First-principles data

Formula; Space group; Case; Method; Remark; Result
La2TeF4; R-3m, rhombohedral; -; r2SCAN; -; "strongest infrared line 168 cm-1; strongest infrared line's intensity 1140 km/mol; total infrared intensity 2748 km/mol; highest polar longitudinal frequency 421 cm-1"
CdBeTe2; Pmn21, orthorhombic; free carriers (electrons); HSE06 + spin-orbit coupling; -; "highest power factor over relaxation time (300 K) 12 ×10¹⁰ W/(m K² s); highest power factor over relaxation time (600 K) 39 ×10¹⁰ W/(m K² s); highest power factor over relaxation time (900 K) 72 ×10¹⁰ W/(m K² s)"
BaPb2BrF5; P4/nmm, tetragonal; -; r2SCAN; -; "rms displacement at 298 K (F, c) 0.130 Å; rms displacement at 298 K (F, perpendicular to c) 0.132 Å"
Nb3SBr7; P3m1; -; r2SCAN; -; "powder d 61.9 pm/V; largest d with pump and harmonic polarised alike 152 pm/V; Miller ratio 0.421 pm/V"
AgCd2InS4; I-42m; electrons; r²SCAN + spin-orbit coupling; -; "Seebeck coefficient at 300 K (doping 1e+18 per cm³) -253 μV/K; Seebeck coefficient at 300 K (doping 1e+19 per cm³) -95 μV/K; Seebeck coefficient at 300 K (doping 1e+20 per cm³) -27 μV/K"
CrNbSe4S; P21/m; at 300 K; r²SCAN+rVV10; "metallic, and in good metals electrons carry most of the heat; the lattice part leaves out scattering by electrons, so may be too high"; "lattice thermal conductivity 5.7 W/(m K); isotopically pure lattice thermal conductivity 5.9 W/(m K); lattice thermal conductivity in 100 nm grains 3.9 W/(m K); lattice thermal diffusivity 3.1 mm²/s; isochoric heat capacity 1.83 MJ/(m³ K); heat capacity weighted anharmonic linewidth percent of frequency 0.82"
Sr3Ge2B6O16; P-1; -; r2SCAN; -; "energy above hull 0.0 meV/atom; cohesive energy 6.24 eV/atom; density 4.10 g/cm³"
Cs3Y2Br9; R-3c; at 300 K; r²SCAN+rVV10; -; "lattice thermal conductivity 0.31 W/(m K); isotopically pure lattice thermal conductivity 0.32 W/(m K); lattice thermal conductivity in 100 nm grains 0.30 W/(m K); lattice thermal diffusivity 0.28 mm²/s; isochoric heat capacity 1.12 MJ/(m³ K); heat capacity weighted anharmonic linewidth percent of frequency 6.0"
Na2TeO4; Pbcn, orthorhombic; -; r2SCAN; -; "highest phonon frequency 792 cm-1; highest longitudinal phonon frequency at gamma 792 cm-1; mean phonon frequency 348 cm-1; Debye temperature of the mean phonon frequency 668 K; widest phonon gap 80 cm-1; zero point energy 64.8 meV/atom"
ScAlTeO6; P-31c; -; r2SCAN; -; "rms displacement at 298 K (Sc, c) 0.060 Å; rms displacement at 298 K (Sc, perpendicular to c) 0.065 Å; rms displacement at 298 K (Al, c) 0.069 Å; rms displacement at 298 K (Al, perpendicular to c) 0.056 Å; rms displacement at 298 K (Te, c) 0.055 Å; rms displacement at 298 K (Te, perpendicular to c) 0.047 Å"
fischesserite Ag3AuSe2; -; -; r2SCAN; -; static dielectric constant 22.3
Cu2B2SeS3; C2; at 600 K; r2SCAN; -; "frequency below which heat is carried (50%) 48 cm-1; frequency below which heat is carried (90%) 98 cm-1"